## silver aluminum selenide [P6₃/mmc]
r²SCAN+D3(BJ)-ATM results
remark: without LO-TO splitting
highest zone-center phonon frequency: 398 cm-1